{"formula": "orthorhombic ScMnRu", "sg": "Imma, #74", "xc": "r2SCAN", "width of hyperbolic range [eV]": 0.00, "mean interband ε2 from 800 to 2500 nm": 42}
{"formula": "monoclinic TaSbS4", "sg": "P2/m, #10", "xc": "r²SCAN+rVV10", "width of hyperbolic range [eV]": 0.26, "mean interband ε2 from 800 to 2500 nm": 11}
{"formula": "tetragonal CaPd4Sn6", "sg": "I-42m, #121", "xc": "r2SCAN", "width of hyperbolic range [eV]": 0.00, "mean interband ε2 from 800 to 2500 nm": 42}
{"formula": "monoclinic Zr3Co2Si7", "sg": "P2/m, #10", "xc": "r2SCAN", "width of hyperbolic range [eV]": 0.00, "mean interband ε2 from 800 to 2500 nm": 46}
{"formula": "tetragonal LaSn2Bi", "sg": "P4/mmm, #123", "xc": "r²SCAN+rVV10", "width of hyperbolic range [eV]": 0.00, "mean interband ε2 from 800 to 2500 nm": 39}
{"formula": "monoclinic Sb2As", "sg": "C2/m, #12", "xc": "r²SCAN+rVV10", "width of hyperbolic range [eV]": 0.00, "mean interband ε2 from 800 to 2500 nm": 55}
{"formula": "orthorhombic SrPtCu", "sg": "Imma, #74", "xc": "r2SCAN", "width of hyperbolic range [eV]": 0.00, "mean interband ε2 from 800 to 2500 nm": 37}
{"formula": "monoclinic MgAg8Sn2", "sg": "C2/m, #12", "xc": "r2SCAN", "width of hyperbolic range [eV]": 0.00, "mean interband ε2 from 800 to 2500 nm": 52}
{"formula": "trigonal Zr2Ni6Zn", "sg": "P-3m1, #164", "xc": "r2SCAN", "width of hyperbolic range [eV]": 0.00, "mean interband ε2 from 800 to 2500 nm": 46}
{"formula": "monoclinic LaMg3Pd", "sg": "P21/m, #11", "xc": "r2SCAN", "width of hyperbolic range [eV]": 0.00, "mean interband ε2 from 800 to 2500 nm": 49}
{"formula": "rhombohedral Bi6O8F", "sg": "R-3, #148", "xc": "r2SCAN", "width of hyperbolic range [eV]": 0.01, "mean interband ε2 from 800 to 2500 nm": 2.0}
{"formula": "hexagonal Ca2PtSi3", "sg": "P6/mmm, #191", "xc": "r2SCAN", "width of hyperbolic range [eV]": 0.00, "mean interband ε2 from 800 to 2500 nm": 18}